Calculated properties

1. TiBiAl₂O₆ (space group R3): PET-OMat-S (machine-learned potential) (remark: without LO-TO splitting) ω_max(Γ) 678 1/cm